Au2HgSnS2Te2 (Fmm2) by r²SCAN → optical absorption threshold at 10 per micron 1.022 eV, optical reflectivity at a wavelength of 589 nm 32.17 %, 589 nm refractive index 3.015, k at 589 nm 1.288, 193 nm refractive index 1.668, k at 193 nm 1.875